rSCAN predicts that the (010) surface of SnSi3 in Fmm2 (9.6 Å film, hydrogen-capped) (remark: doubtful: it includes the strain energy of another functional's geometry) has a γ (relative to bulk and molecular H2) of 0.270 J/m2.

DFT-PBE predicts that hexagonal-diamond Ge(11-20) surface in P63/mmc (hydrogen-terminated film, 12.0 Å thick) (remark: doubtful: it includes the strain energy of another functional's geometry) has a γ (relative to bulk and molecular H2) of 0.334 J/m2.

PBE+D3 gives 2H-SiC(11-20) surface (hydrogen-terminated film, 7.7 Å thick) (remark: doubtful: it includes the strain energy of another functional's geometry) a γ (relative to bulk and molecular H2) of 0.123 J/m2.

DFT-PBEsol predicts that diamond cubic Si(311) surface in Fd-3m (hydrogen-terminated film, 9.8 Å thick) has a γ (relative to bulk and molecular H2) of 0.348 J/m2.

DFT-PBE predicts that the (110) surface of zinc-blende SiGe in F-43m (17.8 Å film, hydrogen-capped) has a γ (relative to bulk and molecular H2) of 0.241 J/m2.

DFT-PBE predicts that the (10-11) surface of C in R-3 (13.4 Å film, hydrogen-capped) (remark: doubtful: it includes the strain energy of another functional's geometry) has a γ (relative to bulk and molecular H2) of -1.609 J/m2.

DFT-PBE gives ordered Sn0.5Ge0.5(0001) surface in R-3m (hydrogen-terminated film, 21.5 Å thick) a γ (relative to bulk and molecular H2) of 0.421 J/m2 and a D(E) averaged from about 0.2 eV below to about 0.2 eV above E_F of 0.030 states/eV per atom.

DFT-PBEsol gives ordered Si0.5Sn0.5(0001) surface in P-6m2 (hydrogen-terminated film, 14.1 Å thick) (remark: doubtful: it includes the strain energy of another functional's geometry) a γ (relative to bulk and molecular H2) of 0.407 J/m2.

DFT-PBEsol gives ordered Sn0.5Ge0.25Si0.25(11-20) surface in R3m (hydrogen-terminated film, 8.5 Å thick) a γ (relative to bulk and molecular H2) of 0.150 J/m2.

DFT-PBEsol predicts that the (100) surface of GeSi3 in Fmm2 (7.8 Å film, hydrogen-capped) has a γ (relative to bulk and molecular H2) of 0.244 J/m2.

DFT-PBEsol gives the (10-10) surface of SnGe3 in P-3m1 (7.2 Å film, hydrogen-capped) a γ (relative to bulk and molecular H2) of 0.301 J/m2.